Computed values

compound; functional; remark; log10 of the rate constant in cm³ molecule⁻¹ s⁻¹ (100 °C, high-pressure limit); log10 of the rate constant in cm³ molecule⁻¹ s⁻¹ (200 °C, high-pressure limit); log10 of the rate constant in cm³ molecule⁻¹ s⁻¹ (300 °C, high-pressure limit); log10 of the rate constant in cm³ molecule⁻¹ s⁻¹ (400 °C, high-pressure limit)
ligand-exchange pathway from SiCl(CH3)3 + Si2H6 to SiH(CH3)3 + SiH3SiH2Cl in the gas phase; transition-state theory with Eckart tunneling on CCSD(T)//ωB97X-D3(BJ); not checked against measurements; -41.5; -35.7; -32.0; -29.3